Computed values

Ca$_{12}$Co$_{7}$FeO$_{24}$ (space group P2, #3) by HSE06 → theoretical band gap 2.6 eV